Computed values

[HSE06] YRhCoP2 in I-4m2 (remark: not the ground state): c13 = 105.3 GPa, c33 = 264.6 GPa, c44 = 106.8 GPa, maximum spin magnetic moment on a single atom = 1.672 μ_B, polycrystalline Poisson's ratio ν (Hill average) = 0.245, aggregate compressional wave velocity V_P = 6.352 km s⁻¹
[PBEsol] tetragonal CuAl2AsS2 in No. 119: c13 = 65.51 GPa, c33 = 111.1 GPa, c44 = 45.49 GPa, polycrystalline Poisson's ratio ν (Hill average) = 0.311, aggregate compressional wave velocity V_P = 5.995 km s⁻¹, shear sound speed (polycrystalline) = 3.142 km s⁻¹
[PBEsol] rhombohedral GeHfO3 in No. 160: c13 = 84.72 GPa, c33 = 128.0 GPa, c44 = 44.31 GPa, polycrystalline Poisson's ratio ν (Hill average) = 0.332, aggregate compressional wave velocity V_P = 5.179 km s⁻¹, shear sound speed (polycrystalline) = 2.598 km s⁻¹
[PBEsol] trigonal RhPt2 in No. 164: c13 = 209.4 GPa, c33 = 454.0 GPa, c44 = 101.3 GPa, polycrystalline Poisson's ratio ν (Hill average) = 0.342, aggregate compressional wave velocity V_P = 4.781 km s⁻¹, shear sound speed (polycrystalline) = 2.344 km s⁻¹
[HISS] tetragonal HfIn2Ga in No. 119: c13 = 51.74 GPa, c33 = 167.8 GPa, c44 = 53.07 GPa, polycrystalline Poisson's ratio ν (Hill average) = 0.261, aggregate compressional wave velocity V_P = 4.153 km s⁻¹, shear sound speed (polycrystalline) = 2.361 km s⁻¹
[HISS] BaSrBiI in R3m: c13 = 13.43 GPa, c33 = 27.83 GPa, c44 = 12.09 GPa, polycrystalline Poisson's ratio ν (Hill average) = 0.260, aggregate compressional wave velocity V_P = 2.658 km s⁻¹, shear sound speed (polycrystalline) = 1.514 km s⁻¹
[PBEsol] HfSiC2 in P63mc: c13 = 128.1 GPa, c33 = 266.2 GPa, c44 = 28.94 GPa, polycrystalline Poisson's ratio ν (Hill average) = 0.356, aggregate compressional wave velocity V_P = 5.804 km s⁻¹, shear sound speed (polycrystalline) = 2.743 km s⁻¹
[HSE06] tetragonal Sc2ZrIn in No. 123: c13 = 65.96 GPa, c33 = 89.02 GPa, c44 = 84.37 GPa, polycrystalline Poisson's ratio ν (Hill average) = 0.246, aggregate compressional wave velocity V_P = 5.109 km s⁻¹, shear sound speed (polycrystalline) = 2.964 km s⁻¹
[PBEsol] WIr2Ni in I4/mmm: c13 = 270.5 GPa, c33 = 515.6 GPa, c44 = 193.9 GPa, polycrystalline Poisson's ratio ν (Hill average) = 0.294, aggregate compressional wave velocity V_P = 5.407 km s⁻¹, shear sound speed (polycrystalline) = 2.918 km s⁻¹
[HSE06] SrMgCu2 in R-3m: c13 = 16.43 GPa, c33 = 50.89 GPa, c44 = 13.53 GPa, polycrystalline Poisson's ratio ν (Hill average) = 0.303, aggregate compressional wave velocity V_P = 3.758 km s⁻¹, shear sound speed (polycrystalline) = 1.999 km s⁻¹
[PBEsol] chalcopyrite LiInS2: c13 = 35.30 GPa, c33 = 57.43 GPa, c44 = 25.12 GPa, polycrystalline Poisson's ratio ν (Hill average) = 0.320, aggregate compressional wave velocity V_P = 4.208 km s⁻¹, shear sound speed (polycrystalline) = 2.164 km s⁻¹
[HSE06] MgAg2SiS4 in I-42m: c13 = 50.78 GPa, c33 = 79.53 GPa, c44 = 25.16 GPa, polycrystalline Poisson's ratio ν (Hill average) = 0.353, aggregate compressional wave velocity V_P = 4.806 km s⁻¹, shear sound speed (polycrystalline) = 2.291 km s⁻¹
[HSE06] hexagonal HfIrGe in No. 187: c13 = 106.7 GPa, c33 = 289.2 GPa, c44 = 87.64 GPa, polycrystalline Poisson's ratio ν (Hill average) = 0.297, aggregate compressional wave velocity V_P = 4.724 km s⁻¹, shear sound speed (polycrystalline) = 2.537 km s⁻¹
[HSE12s] Mo3In in P4/mmm: c13 = 131.9 GPa, c33 = 232.4 GPa, c44 = 118.1 GPa, polycrystalline Poisson's ratio ν (Hill average) = 0.278, aggregate compressional wave velocity V_P = 5.483 km s⁻¹, shear sound speed (polycrystalline) = 3.041 km s⁻¹
[PBEsol] tetragonal NiCu2In in No. 123: c13 = 122.8 GPa, c33 = 192.3 GPa, c44 = 70.60 GPa, ħω_p (directional average) = 6.590 eV, unscreened plasma energy in the basal plane = 6.971 eV, Drude ħω_p (c-axis component) = 5.751 eV
[PBEsol] trigonal Ca2GeS3 in No. 164: c13 = 45.02 GPa, c33 = 109.3 GPa, c44 = 54.83 GPa, polycrystalline Poisson's ratio ν (Hill average) = 0.234, aggregate compressional wave velocity V_P = 6.138 km s⁻¹, shear sound speed (polycrystalline) = 3.617 km s⁻¹